Compound  Space group  System  measured  Theory  Remark  Result
monoclinic Ga4AlSb5 (gallium aluminum antimonide)  Cm  neutral antimony vacancy defect (Vac_Sb) (site 5 of 5), vs. pure elements, 30 atoms/cell  -  DFT (PBE)  doubtful  E_f 3.10 eV
TiSeTe  -  tellurium-site antimony (Sb_Te) in a sheet, substituted fraction x = 1/12  -  DFT (PBE)  doubtful  electron work function 4.84 eV
Hf3S4Se2  -  neutral S vacancy (site 2 of 2) in a sheet, 27-atom cell  -  HSE06 hybrid DFT  -  computed largest spacing between adjacent energy levels near the Fermi level 1.404 eV; computed E_gap (HOMO-LUMO) 0.192 eV
SiC  P63/mmc  -  -  DFT (PBEsol)  -  a 2.855 angstrom; c lattice constant 4.738 angstrom
trigonal HfWCN  P3m1  -  -  DFT (PBEsol)  -  mean density of states in a window of roughly ±0.4 eV centred on EF 0.375 states/eV per atom
trigonal SnSi2 (tin silicide)  P3m1  -  -  HSE06@PBE  -  computed energy band gap 0.66 eV
tetragonal intermetallic Mo3MnAl2  P4mm  -  -  DFT (PBEsol)  -  K0 202 GPa
Hf2TeSO10  Pmc21  -  -  DFT (PBE)  -  effective mass of electrons 1.04 m_e
rhombohedral intermetallic AuAg (10-10) surface  R-3m  6.8 Å thick layer  -  DFT (PBEsol)  -  mean density of states in a window of roughly ±0.2 eV centred on EF 0.344 states/eV per atom
tetragonal ScInN2 (scandium indium nitride)  P4/mmm  -  -  DFT (PBE)  doubtful: it includes the strain energy of another functional's geometry  E_form -0.72 eV per atom
indium(III) phosphide (InP)  -  (110)-cut slab, ≈10 Å thick, P → N substitution at the outermost P sites  -  PBE+D4  -  VBM depth below vacuum 4.77 eV
1T-nickel ditelluride  P-3m1  -  formation enthalpy -21 kcal/mol, or -0.304 eV/atom (298 K)  DFT (PBE)  -  E_form -0.19 eV per atom